Calculated properties

[PET-OMat-S (machine-learned potential)] Mg2PtPd3 (space group Cmmm), +0.75% biaxial strain in the (001) plane: E_strain = 0.523 meV atom⁻¹, average in-plane stress (tensile positive) = 0.632 GPa